Computed values

hybrid DFT (HSE06) gives matlockite-type lead fluoroiodide a calculated least direct gap of 2.89 eV.
r2SCAN+rVV10 gives TlAc2CuSe4 (space group I-42d) a calculated least direct gap of 2.33 eV.
hybrid DFT (HSE06) predicts that Sm2O2Se (space group P-3m1) (remark: 4f levels left out) has a calculated least direct gap of 3.53 eV.
hybrid DFT (HSE06) gives trisodium phosphate (space group #31) a calculated least direct gap of 5.80 eV.
hybrid DFT (HSE06) gives NaKSi₈ (space group #10) a calculated least direct gap of 0.36 eV.
DFT (r2SCAN) predicts that Rb7Mn2F11 (space group I4/mmm) has a calculated least direct gap of 3.03 eV.
hybrid DFT (HSE06) gives PbPtF6 (space group R-3) a calculated least direct gap of 4.46 eV.
HSE06+D3 predicts that BiSF (space group #160) has a calculated least direct gap of 3.37 eV, a calculated band gap with spin-orbit coupling of 1.49 eV, a density of 6.92 g/cm³ and an energy above competing phases of 84 meV/atom.
HSEsol gives Bi₂Mg₂LiK (space group #129) a calculated least direct gap of 1.18 eV and a density of 4.88 g/cm³.
DFT (r2SCAN) predicts that VBiSrO₅ (space group #2) has a calculated least direct gap of 3.31 eV.
hybrid DFT (HSE06) predicts that Au₄Hg₂SeS₃ (space group #4) has a calculated least direct gap of 1.95 eV.
r2SCAN+U+rVV10 gives MoO(OH)3 (space group P1) a calculated least direct gap of 1.68 eV.